| formula | space group | case | theory | remark | result |
|---|---|---|---|---|---|
| iridium (Ir) | Fm$\bar{3}$m | cleavage through a sheet of Ta on Ir sites in the (111) plane, 3.91 Ta atoms/nm² (1 per 4 primitive surface cells), charge-neutral supercell, cleaved between atomic layers 2.22 Å apart | r2SCAN meta-GGA | - | normal traction T$_n$ at rigid opening δ = 0.25 Å 37.3 GPa; normal traction T$_n$ at rigid opening δ = 0.45 Å 43.5 GPa; normal traction T$_n$ at rigid opening δ = 0.65 Å 40.4 GPa; normal traction T$_n$ at rigid opening δ = 0.9 Å 32.3 GPa; normal traction T$_n$ at rigid opening δ = 1.4 Å 16.7 GPa; normal traction T$_n$ at rigid opening δ = 2.2 Å 4.70 GPa |
| germanium dangling bond with two Si back-bonds and one Ge back-bond near the SiO$_2$/Si$_{0.75}$Ge$_{0.25}$(001) interface, Si$_{0.75}$Ge$_{0.25}$ relaxed | - | 1.4 Å into the Si0.75Ge0.25 from interface 1, total charge +1, reaction: Ge-H + H on an anion → bare Ge + H2 | r2SCAN + transition-state theory with a kT/h prefactor | one path at one site in one model; the same calculation in HSE06 missed its lab check | base-10 logarithm of the reverse rate constant (s⁻¹) including zero-point energy at 125 °C 8.9; base-10 logarithm of the reverse rate constant (s⁻¹) including zero-point energy at 400 °C 10.8 |
| aqueous Si-Ge oxidation by CH3CO3H (SiGe cluster model: Si(GeH$_3$)(SiH$_3$)(OH)-GeH$_3$) | - | stepwise oxidative pathway, 1 M etchant, 3 added explicit waters | PBE0-D3(BJ)/SMD//B3LYP-D4 | this method missed its lab check; the change with temperature is unreliable; ωB97M-V's barriers for Ge and SiGe are far above those from measured etch rates | decadic logarithm of the Eyring–Polanyi rate per bond in s⁻¹ at 80 °C with etchant at 1 mol dm⁻³ -0.4 |
| bare Cu(110) surface | - | ordered monolayer of the thiol C10H5F17S (R-SH → RS* + ½ H2, R = 1H,1H,2H,2H-perfluorodecyl), areal density 3.19 nm⁻², 2-molecule supercell | rev-vdW-DF2 | not checked against measurements; without the metal adatoms that real thiolates bind; a thicker slab binds a little more weakly | reaction energy per molecule relative to the uncoated surface and gas-phase molecules (negative = favorable) -2.13 eV; reaction energy per unit area relative to the uncoated surface and gas-phase molecules (negative = favorable) -6.8 eV/nm² |
| the reaction Mo(acac)3* → Mo(CH3C(O)CC(CH3)O)(acac)2* + H* on Mo(110) precovered with 24.0 B per nm² | - | 1.75 nm² cell, acac: acetylacetonate | harmonic transition-state theory on rev-vdW-DF2 | this method missed its lab check on clean surfaces' barriers; the search may have missed a lower arrangement of the layer; may be too fast, as any rise to the separated fragments isn't counted | decadic logarithm of the forward rate coefficient in s⁻¹ at 200 °C 5.4; decadic logarithm of the forward rate coefficient in s⁻¹ at 300 °C 6.8; decadic logarithm of the forward rate coefficient in s⁻¹ at 400 °C 7.7; log10 of the reaction probability per gas-surface collision at 300 °C 0.0 |
| a-SiO$_2$ terminated by OH at an areal density of 4.1 nm⁻² | - | band of the Si-O stretch of OH bonded to Si (the lower in wavenumber of 2 such; one mode per cell) at the reacting site before the step O-H* + O-Si(nPr)Cl2* → (O)2Si(nPr)Cl* + HCl (earlier: Si(nPr)Cl3 binds at O-H and loses Cl as HCl), lateral cell size 1.5 nm² | DFT (PBEsol) | one small patch, and a learned potential made the glass | average interatomic distance in the bonds that stretch 1.642 Å |
| magnesia (MgO) | Fm$\bar{3}$m | Cd dopant on a Mg site (Cd$_{Mg}$), charge +1, spin 1/2, about D2h symmetry, nucleus: O with 6 Mg at 2.07 to 2.12 Å, 2.94 Å from the atom with the most spin, mean of 4 alike | DD-PBE0 on HSE06 geometries | - | isotropic ¹⁷O hyperfine constant A$_{iso}$ -0.66 MHz; A$_{dip}$(¹⁷O) (A∥ = A$_{iso}$ + 2A_dip) -1.32 MHz; ¹⁷O NQCC 0.13 MHz; net spin within the atom's Voronoi cell 0.007 electrons |
| excess fluorine atom in a-W$_{64}$B$_{20}$N$_{16}$ | - | average over simulation cells, zero-point energy not included | r2SCAN meta-GGA | not checked against measurements; one hop may have a higher saddle; a cell of the glass isn't fully settled; the settled glass's own saddles weren't calculated, which makes the barrier unsure; an unconverged hop may be higher; leaves out a cell with no converged saddle; for H in metallic glasses such barriers are mostly above the measured ones; a learned potential made the glass | permeability activation energy E$_Φ$ per atom referenced to F$_2$(g) 0.54 eV |
| a shorted capacitor of polar (Pca21) HfO2 (001) between Mo(110) electrodes | - | 8 cation planes thick, bcc Mo strained to fit the film, abrupt single-domain model, polarization counted from cubic fluorite, with 1/2 O added for each outermost cation at its top interface, at the bottom electrode | TASK on r2SCAN+rVV10 geometries | the same calculation in r2SCAN+rVV10 missed its lab check; includes any change in the interface's bonding | change in electron Schottky barrier height on polarization reversal (P away from minus toward the electrode) -0.59 eV |
| an extra Sc atom in organosilicate glass (SiCOH) with two methyl groups to three Si | - | Fermi level at mid-gap | r2SCAN meta-GGA | not checked against measurements; the glass is a bond-switching model; a higher charge may be more stable | most stable charge state 1 e |
| amorphous In-Zn oxide (In:Zn = 1:3) | - | O atom (bonded to 1 In and 3 Zn; 3.53 Å from the defect) at an O vacancy (charge 0; the missing O was bonded to 1 In and 3 Zn; nearest metals Zn at 1.5 Å, Zn at 1.5 Å, In at 2.1 Å, Zn at 2.5 Å and Zn at 3.0 Å) | LAK on r2SCAN geometries | such values missed their lab check; a learned potential made the glass; it may ionize in a larger cell | oxygen-17 quadrupolar coupling C_Q 3.63 MHz |
| alpha-aluminium oxide | R$\bar{3}$c | C dopant on an O site paired with a N dopant on an O site (C$_{O}$–N$_{O}$), lowest formation energy configuration for each q | r2SCAN meta-GGA | not checked against measurements | Ω$_{rel}$ at q = 0 6.6 Å3 |
| OH-covered monoclinic HfO$_2$($\bar{1}$11) (2.3 terminal OH nm⁻², 2.3 bridging OH nm⁻²) | - | band of the bend of OH bonded to two Hf (the 2nd highest in wavenumber of 5 such; one mode per cell) at the reacting site before the step O-H* + RuCp2 → O-Ru(C5H5)* + CpH, lateral cell size 1.3 nm² | r2SCAN+rVV10 | not checked against measurements | IR intensity per cell with the field normal to the surface 35 km/mol |
| reaction Ru(hfac)2(CO)2(g) + Si2H6(g) → Ru(s) + 2 SiH3OC(CF3)(CHC(CF3)(O))(g) + 2 CO(g) | - | hfac: hexafluoroacetylacetonate | ωB97M-V with measured sublimation enthalpies | this method missed its lab check | reaction enthalpy at 298 K -0.03 eV |
| cubic lanthanum(III) oxide | Ia$\bar{3}$ | Ca dopant on a La site (Ca$_{La}$), 24d site, coordinated by 6 O at 2.45 Å on average, elemental reservoirs | rev-vdW-DF2 with HSE06 band edges | not checked against measurements | midgap formation energy 1.99 eV; thermodynamically stable charge state at E$_F$ = E$_{VBM}$ + E$_g$/2 -1 e |
| substitutional N on the Si sublattice with added H, close to the interface of SiO$_2$ on Si(001) (model 3) | - | 7.3 Å deep in Si, measured from interface 1 | HISS | one site in one model; one charge is only metastable; the passivant doesn't stay bonded at the defect; the same calculation in HSE06 missed its lab check | +1/0 CTL with respect to the VBM of Si -0.22 eV |